A Zn atom (neighbours O at 1.90, 1.91, 2.05 and 2.09 Å; nearest metal Zn at 2.88 Å; 2.42 Å from the defect) at interstitial H (charge +1; as a hydroxyl; nearest metals Zn at 2.3 Å, Zn at 2.4 Å, Zn at 2.8 Å, Zn at 2.9 Å and In at 2.9 Å) in a-InGaZnO (In:Ga:Zn = 1:3:6) was studied in r2SCAN meta-GGA (remark: such values missed their lab check; a learned potential made the glass), where its quadrupole coupling C_Q of ⁶⁷Zn equals -20.1 MHz and its field-gradient asymmetry η equals 0.68.
Within r2SCAN meta-GGA, a Zn atom (bonded to 4 O at 1.93 to 1.99 Å) in amorphous In-Ga-Zn oxide (In:Ga:Zn = 5:1:6) (defect-free, quenched sample 6) (remark: such values missed their lab check; a learned potential made the glass) is found to have a quadrupole coupling C_Q of ⁶⁷Zn of 26.3 MHz and a field-gradient asymmetry η of 0.38.
A Zn atom (bonded to 4 O at 1.92 to 2.07 Å) in a-In-Zn-O (cation ratio In:Zn = 1:3) (quenched structure 6, no defects) was studied in r2SCAN meta-GGA (remark: such values missed their lab check; a learned potential made the glass), where its quadrupole coupling C_Q of ⁶⁷Zn equals -22.6 MHz and its field-gradient asymmetry η equals 0.76.
A Zn atom (bonded to 4 O; 3.79 Å from the defect) at an O vacancy (charge +2; the missing O was bonded to 4 Zn; nearest metals Zn at 2.1 Å, Zn at 2.4 Å, Zn at 2.6 Å, Zn at 3.0 Å and Ga at 3.2 Å) in amorphous Ga-Zn oxide (Ga:Zn = 1:5) was studied in HSE06 on r²SCAN geometries (remark: such values missed their lab check; a learned potential made the glass; includes a lasting rearrangement of the glass), where its quadrupole coupling C_Q of ⁶⁷Zn equals -35.7 MHz.
A Zn atom (neighbours O at 1.88, 1.92 and 1.94 Å; H at 1.85 Å; nearest metal Ga at 2.88 Å; 1.85 Å from the defect) at an O vacancy holding one H (charge +1; as H on metal; the missing O was bonded to 1 In and 2 Zn; nearest metals Zn at 1.9 Å, Zn at 2.0 Å, In at 2.1 Å, In at 3.3 Å and Ga at 3.4 Å) in a-InGaZnO (In:Ga:Zn = 3:1:2) was studied in LAK on r²SCAN geometries (remark: such values missed their lab check; a learned potential made the glass; the sign means little, as η is near 1), where its quadrupole coupling C_Q of ⁶⁷Zn equals 24.1 MHz and its field-gradient asymmetry η equals 0.89.
A Zn atom (bonded to 4 O; 2.76 Å from the defect) at an O vacancy with one H 3.5 Å away (charge -1; as H on metal; the missing O was bonded to 1 In and 3 Zn; the metals nearest to the vacant site are In at 1.6 Å, Zn at 1.9 Å, Zn at 2.6 Å, Zn at 2.6 Å and Zn at 3.0 Å) in a-In-Zn-O (cation ratio In:Zn = 1:5) was studied in r2SCAN meta-GGA (remark: such values missed their lab check; a learned potential made the glass; metals trap two of the electrons, and in HSE06 such forms are almost never as stable as charge +1; includes a lasting rearrangement of the glass), where its quadrupole coupling C_Q of ⁶⁷Zn equals 33.0 MHz and its field-gradient asymmetry η equals 0.41.
A Zn atom (bonded to 4 O at 1.96 to 2.00 Å) in a-In-Zn-O (cation ratio In:Zn = 1:2) (quenched structure 4, no defects) was studied in r2SCAN meta-GGA (remark: such values missed their lab check; a learned potential made the glass), where its quadrupole coupling C_Q of ⁶⁷Zn equals 19.8 MHz and its field-gradient asymmetry η equals 0.50.
Within r2SCAN meta-GGA, a Zn atom (bonded to 3 O at 1.87 to 1.92 Å) in amorphous Ga-Zn oxide (Ga:Zn = 1:2) (defect-free, quenched sample 7) (remark: such values missed their lab check; a learned potential made the glass) is found to have a quadrupole coupling C_Q of ⁶⁷Zn of 51.0 MHz and a field-gradient asymmetry η of 0.11.
Within HSE06 on r²SCAN geometries, a Zn atom (bonded to 4 O; 3.70 Å from the defect) at interstitial H (charge +1; as a hydroxyl; nearest metals Zn at 2.3 Å, Zn at 2.3 Å, Zn at 2.6 Å, In at 2.6 Å and In at 2.8 Å) in a-In-Zn-O (cation ratio In:Zn = 1:1) (remark: such values missed their lab check; a learned potential made the glass) is found to have a quadrupole coupling C_Q of ⁶⁷Zn of 19.8 MHz.
A Zn atom (bonded to 4 O; 3.75 Å from the defect) at an O vacancy (charge +2; the missing O was bonded to 1 In and 2 Zn; nearest metals Zn at 2.0 Å, In at 2.2 Å, Zn at 2.4 Å, Ga at 2.7 Å and Ga at 2.7 Å) in amorphous InGaZnO$_{4}$ was studied in HSE06 on r²SCAN geometries (remark: such values missed their lab check; a learned potential made the glass; the sign means little, as η is near 1), where its quadrupole coupling C_Q of ⁶⁷Zn equals 16.4 MHz.
A Zn atom (bonded to 4 O and 1 H; to 4 O without the defect; 2.06 Å from the defect) at interstitial H (charge -1; as H on metal; nearest metals Zn at 1.9 Å, In at 2.0 Å, Zn at 2.1 Å, Zn at 2.8 Å and In at 3.3 Å) in amorphous In-Zn oxide (In:Zn = 2:1) was studied in HSE06 on r²SCAN geometries (remark: such values missed their lab check; a learned potential made the glass; usually not the lowest form at this charge), where its quadrupole coupling C_Q of ⁶⁷Zn equals -11.3 MHz.
A Zn atom (bonded to 4 O at 1.90 to 2.05 Å) (the higher in coupling of 2 such) in amorphous In-Ga-Zn oxide (In:Ga:Zn = 1:1:2) (defect-free, quenched sample 7) was studied in HSE06 on r²SCAN geometries (remark: such values missed their lab check; a learned potential made the glass), where its quadrupole coupling C_Q of ⁶⁷Zn equals 20.6 MHz.
A Zn atom (bonded to 5 O; to 4 O without the defect; 3.97 Å from the defect) at interstitial H (charge -1; as a hydroxyl; nearest metals Zn at 2.2 Å, Zn at 2.4 Å, Ga at 2.5 Å, Ga at 3.0 Å and Ga at 3.0 Å) in a-Ga-Zn-O (cation ratio Ga:Zn = 1:1) was studied in LAK on r²SCAN geometries (remark: such values missed their lab check; a learned potential made the glass; metals trap two of the electrons; includes a lasting rearrangement of the glass), where its quadrupole coupling C_Q of ⁶⁷Zn equals 16.9 MHz.
Within LAK on r²SCAN geometries, a Zn atom (bonded to 4 O; to 5 O without the defect; 3.80 Å from the defect) at an O vacancy with one H 2.6 Å away (charge -1; as H on metal; the missing O was bonded to 1 In and 2 Ga; the metals nearest to the vacant site are Ga at 1.4 Å, In at 1.9 Å, Ga at 2.1 Å, Zn at 3.1 Å and Ga at 3.4 Å) in amorphous In-Ga-Zn oxide (In:Ga:Zn = 1:4:1) (remark: such values missed their lab check; a learned potential made the glass; metals trap two of the electrons, and in HSE06 such forms are almost never as stable as charge +1) is found to have a quadrupole coupling C_Q of ⁶⁷Zn of -18.0 MHz.
A Zn atom (bonded to 4 O; 3.47 Å from the defect) at interstitial H (charge -1; as a hydroxyl; nearest metals Zn at 2.5 Å, Ga at 2.7 Å, Zn at 2.7 Å, In at 2.9 Å and In at 2.9 Å) in a-InGaZnO (In:Ga:Zn = 2:1:3) was studied in r2SCAN meta-GGA (remark: such values missed their lab check; a learned potential made the glass; it may ionize in a larger cell; metals trap two of the electrons, and in HSE06 such forms are almost never as stable as charge +1; includes a lasting rearrangement of the glass), where its quadrupole coupling C_Q of ⁶⁷Zn equals 29.2 MHz and its field-gradient asymmetry η equals 0.72.
Within r2SCAN meta-GGA, a Zn atom (neighbours O at 1.92, 2.00 and 2.06 Å; H at 1.64 Å; nearest metal Zn at 2.98 Å; 1.64 Å from the defect) at an O vacancy holding one H (charge -1; as H on metal; the missing O was bonded to 2 In and 2 Zn; nearest metals In at 1.7 Å, In at 2.1 Å, Zn at 2.3 Å, Zn at 2.3 Å and In at 3.2 Å) in a-InGaZnO (In:Ga:Zn = 4:2:3) (remark: such values missed their lab check; a learned potential made the glass; metals trap two of the electrons, and in HSE06 such forms are almost never as stable as charge +1) is found to have a quadrupole coupling C_Q of ⁶⁷Zn of 14.0 MHz and a field-gradient asymmetry η of 0.05.